Calculated properties

r²SCAN+rVV10 on rev-vdW-DF2 geometries gives an ordered monolayer of the sulfonic acid C4H10O3S (R-SO3H → RSO3* + H*, R = butyl, H* on a surface anion) on bare Cu2O(111) (3.23 molecules per nm², 1 per cell) (remark: this kind of calculation missed its lab check; such changes were mostly too negative; a non-stoichiometric surface may be more stable; includes a rearrangement of the surface) a coating-induced vacuum level shift without band bending of -0.85 eV.
rev-vdW-DF2 gives H out-diffusion at the Cu(111) surface (2.0 H/nm², most stable site at 2.15–4.3 Å depth → most stable site at depth ≤ 2.15 Å) an effective barrier for the overall process, ZPE not included of 0.34 eV, a zero-point vibrational energy (ZPVE) correction to the barrier height of 0.05 eV and a pre-exponential factor at 300 °C of 7e+12 s⁻¹.
ωB97M-V/SMD//B3LYP-D4 with no outer waters predicts that aqueous [Ce(C3H2O4)(OH)(H2O)6] (dodecahedral, doublet, ligand bound by 1 carboxyl O; ligand, in any protonation state: malonate) has a HOMO energy of -8.368 eV, a LUMO eigenvalue (state may have diffuse character) of 0.395 eV, a continuum solvation energy of -356.5 kJ/mol and a dipole moment of 24.87 D.
r²SCAN predicts that a Ga atom (bonded to 4 O at 1.84 to 1.87 Å) in In-Ga-Zn oxide (amorphous, 5:1:3 metal atomic ratio) (defect-free quenched configuration #4) (remark: such values missed their lab check; a learned potential made the glass) has a ⁷¹Ga quadrupolar coupling constant C_Q of -10.7 MHz and an asymmetry ηQ of the quadrupole coupling tensor of 0.47.
r²SCAN predicts that C1 (CaF2-type) CoSi₂ with Cl substituted on Co sites at the Σ11 (113)[11̄0] symmetric tilt grain boundary (most stable solute configuration, Γ = 1/0.94 atoms/nm²) has a distance from the Cl solute to the nearest Co atom of 2.26 Å, a distance from the Cl solute to the nearest Si atom of 2.32 Å, a q_Bader of the Cl solute of -0.82 e and a Voronoi cell volume of the Cl solute of 15.0 Å^3.
B2GP-PLYP-D3(BJ)//ωB97X-D3(BJ) predicts that the gas-phase ion-pair formation e⁻ + SnEtCl2 → SnCl2⁻ + C2H5⁺ + e⁻ (remark: not checked against measurements) has a minimum energy thermochemically required for the reaction at 0 K of 7.33 eV.
scalar-relativistic r²SCAN predicts that an isolated pair of neutral F and Hf atoms (lowest electronic state found, spin-unrestricted) has a ⟨S**2⟩ at r = 0.2 Å of 0.75, a ⟨S**2⟩ at r = 0.25 Å of 0.75, a ⟨S**2⟩ at r = 0.3 Å of 0.75, a ⟨S**2⟩ at r = 0.35 Å of 0.75, a ⟨S**2⟩ at r = 0.4 Å of 0.75 and a ⟨S**2⟩ at r = 0.45 Å of 0.76.
transition-state theory on r²SCAN+rVV10 gives the reaction O-Hf(C5H5)(NMe2)2* → O-HfH(C5H5)(NMe2)* + MeN=CH2 (β-hydride elimination; following O-H* + HfCp(NMe2)3 → O-Hf(C5H5)(NMe2)2* + HNMe2; the grafted Hf is bonded to one O of the surface) on α-cristobalite SiO₂(101) surface with a single-silanol density of 4.9 nm⁻² (periodic surface cell, 1.63 nm²) (remark: not checked against measurements; a lower path may exist; the products lie above the transition state) a base-10 logarithm of the barrier-crossing rate constant in s⁻¹ at 100 °C of -14.2, a base-10 logarithm of the barrier-crossing rate constant in s⁻¹ at 200 °C of -8.4, a base-10 logarithm of the barrier-crossing rate constant in s⁻¹ at 300 °C of -4.7 and a base-10 logarithm of the barrier-crossing rate constant in s⁻¹ at 400 °C of -2.1.
ωB97X-D3(BJ) predicts that gaseous SiPh (name: phenylsilicon) has a zero-point vibrational energy of 2.477 eV.
GGA-PBEsol gives polar orthorhombic ZrO₂ (space group 29) with a cation-site Si fraction of 6.25% ((111)-oriented film at +1% epitaxial strain, biaxial, one Zr₃₀Si₂O₆₄ special quasirandom structure, uniform switching in which polar layers become spacers and vice versa) (remark: not checked against measurements; the polar phase is strongly distorted) a ΔEsw (switching barrier) of 18.6 meV per formula unit, a ΔE between final and initial polarization states, E_final − E_initial, with dopants kept on their original sites of 0.0 meV per formula unit and a c-axis spontaneous polarization, half the polarization change on switching of 39.3 μC/cm².
RPBE on rescaled PBEsol geometries predicts that the densely packed, square-faceted A step on the (111) facet of Al₃Sc (scandium trialuminide) (L12 structure, unreconstructed, one layer high, from the vicinal (223) surface with terraces 11.6 Å wide, lowest-energy edge termination in PBEsol at midway chemical potentials, whose least coordinated atom is Sc with 7 neighbours, with 0.33 more Sc atoms per period than the crystal and its terraces would have) (remark: the same calculation in r2SCAN+rVV10 missed its lab check) has a ledge energy per edge period with μ at the mean of its pure-element bounds of 405 meV, a step energy per unit length at chemical potentials midway between the pure-element limits of 69.2 meV/Å, a formation energy per step period at the chemical potential of elemental aluminum of 694 meV and a formation energy per step period at the chemical potential of elemental scandium of 115 meV.
LAK on r²SCAN geometries gives a Zn atom (bonded to 3 O at 1.84 to 1.91 Å) in a-InGaZnO₄ (low density, 4.75 g/cc) (defect-free quenched configuration #3) (remark: such values missed their lab check; a learned potential made the glass) an electric quadrupole interaction constant C_Q(⁶⁷Zn) of 52.5 MHz.
r²SCAN+rVV10 predicts that one H2 molecule on free-standing monolayer 1H-WS2 with two S vacancies, one in each face and as close as they can be (physically adsorbed) (remark: the molecule can also react with the sheet) has a centre-of-mass distance to the sheet's mid-plane of 3.82 Å, an in-plane separation between the molecular center of mass (COM) and the center of the defect of 0.10 Å, an acute angle between the molecule's axis and the sheet's normal of 30 degrees, an atoms-in-molecules (AIM) net charge of the molecule of -0.01 e, a minimum molecule–sheet distance d(H_mol–W_sheet) of 3.83 Å and a minimum molecule–sheet distance d(H_mol–S_sheet) of 3.55 Å.
PBEsol + Boltzmann transport predicts that Al-terminated θ-CuAl2(100) roughened by a half-monolayer strip of its own atoms between two straight steps (cut with its top layer 1.09 Å above the next (Al) layer, steps about 12.0 Å apart, 115 Å² surface cell) (remark: the same calculation in r2SCAN missed its lab check on pure metals; the bare face reconstructs in this cell) has a diffusivity of surface scattering, 1 - p (0 if perfectly specular) of 0.791, a surface-scattering contribution to the resistivity–thickness product per surface, thick-film limit, averaged over current directions of 11.18 μΩ cm nm, a thick-film resistivity increase times thickness per surface for current along [001], parallel to the steps of 8.65 μΩ cm nm and a thick-film resistivity increase times thickness per surface for current along [010], perpendicular to the steps of 13.69 μΩ cm nm.
one-shot HSE06 on r²SCAN+rVV10 orbitals and geometries gives a slab model of the orthorhombic Pca21 ZrO₂ (111) surface (free-standing, 5 cation layers) (c as the polar axis, 4 surface oxygen exchanged one-for-one for NH on each side per 46 Å² cell) (remark: not checked against measurements; sensitive to the arrangement of H) an ionization potential change ΔI compared with the bare slab (bulk valence band top to vacuum level, both faces averaged) of -1.96 eV.
r²SCAN predicts that a Ga atom (bonded to 5 O; to 4 O without the defect; 2.80 Å from the defect) at interstitial H (charge +1; as a hydroxyl; nearest metals Ga at 2.4 Å, Ga at 2.5 Å, Ga at 2.5 Å, Ga at 2.7 Å and Ga at 2.8 Å) in amorphous Ga2O3 (remark: not checked against measurements; a learned potential made the glass; without the cell's charged background, about 0.2 eV higher per unit of positive charge; with the core hole its sign may differ) has a Ga 1s BE shift (initial state only) vs. mean Ga BE of the defect-free film of 0.03 eV and an initial-state Ga 1s core-level binding energy shift relative to the same atom in the defect-free structure of 0.17 eV.
r²SCAN+rVV10 gives the reaction Ta-N + H2O → Ta-OH + H-N of one molecule with one Ta-N bond in non-crystalline Ta₃N₅ (attack at the Ta of one TaN5 unit, on a typical 2.09 Å bond whose leaving N is shared by 4 Ta at 97°, 99° and 148° to it) (remark: barely checked against measurements; a learned potential made the glass; other bonds change too; probably about 0.2 eV too low, to judge by coupled cluster on molecules; the search is unsure in glasses with a metal; the attacked bond doesn't fully break) an energy of the activated complex relative to the free gas and the bare glass of 0.23 eV and an activation energy Ea from the lowest-energy pre-reaction state at the bond of 0.83 eV.
r²SCAN-D4//ωB97X-D3(BJ) predicts that the reactant complex of the gas-phase ligand exchange Rh(acac)(cod) + Zn(C2H5)2 → Rh(C2H5)(cod) + Zn(C2H5)(acac) (singlet; acac: acetylacetonate, cod: 1,5-cyclooctadiene) (remark: not checked against measurements) has an enthalpy at 298 K with respect to the infinitely separated reactants of -42.0 kJ/mol.
transition-state theory on RPBE//r²SCAN+rVV10 predicts that the etch step (*Si)3SiH + Cl2(g) → (*Si)3SiCl + HCl(g) (Cl2 replacing H) on Si(111) capped by a monolayer of H, one on each topmost Si (1.15 nm^2 surface supercell) (remark: r2SCAN+rVV10 missed its lab check on barriers; a lower path may exist) has a log10 of the reaction rate per free site (s⁻¹) from the gas at 1 Torr and 25 °C of -7.1, a log10 of the reaction rate per free site (s⁻¹) from the gas at 1 Torr and 250 °C of -2.7 and a log10 of the reaction rate per free site (s⁻¹) from the gas at 1 Torr and 600 °C of -0.2.
LDA predicts that polar orthorhombic (Pca21) ZrO₂ with Er on 6.25% of the cation sites and compensating vacancies on 1.56% of the O sites (zero stress, single Zr₃₀Er₂O₆₃ SQS, homogeneous polarization switching via Pbcm, O ions crossing the cation planes) (remark: not checked against measurements) has a ΔEsw (switching barrier) of 134.5 meV per formula unit, a ΔE between final and initial polarization states, E_final − E_initial, with dopants kept on their original sites of 2.0 meV per formula unit and a c-axis spontaneous polarization, half the polarization change on switching of 66.6 μC/cm².
HSE06 on r²SCAN geometries predicts that an O atom (neighbours Ga at 1.88 Å (which has 4 O), Ga at 1.93 Å (5 O), Zn at 1.97 Å (3 O); 3.16 Å from the defect) at an O vacancy (charge +1; the missing O was bonded to 4 Zn; nearest metals Zn at 1.7 Å, Zn at 1.7 Å, Zn at 2.2 Å, Zn at 3.2 Å and Zn at 3.3 Å) in amorphous Ga-Zn oxide (Ga:Zn = 1:2) (remark: a learned potential made the glass; the structure isn't a minimum in HSE06; this form is never the stable one in HSE06) has a s-orbital spin population in the atom's PAW sphere of 0.005 electrons and an atomic p spin population (PAW sphere) of 0.035 electrons.
r²SCAN+rVV10 gives MoCl5 adsorbed on β-Si3N4(0001) with 6.0 F and 6.0 NH per nm² (coverage 0.67 per nm², intact) a shortest bond length between an Mo atom of the adsorbate and an F atom of the surface of 2.56 Å, a length of the shortest N-H···Cl H-bond, measured from the surface H atom to the acceptor of 2.51 Å and a largest change in molybdenum-chlorine bond length on adsorption of 0.081 Å.
ωB97M-V//r²SCAN+rVV10 predicts that WCl₅ on hydroxylated anatase TiO₂(001) with 4.7 terminal OH per nm² (molecularly adsorbed at 0.78 per nm²) (remark: not checked against measurements; the real surface's reconstruction is left out; a bond of the surface opens) has an adsorption energy, defined as E(adsorbate/surface) − E(surface) − E(free adsorbate) of -2.21 eV.
LAK + defect scattering theory predicts that Mg on Al's site in Al3Nb (I4/mmm) (the 4d Al site, D022 structure) (remark: not checked against measurements; only the initial slope, as a whole at.% may add far less; may not be converged with the cell's size) has an orientationally averaged specific residual resistivity (dilute limit) of 22.9 μΩ cm per at.%.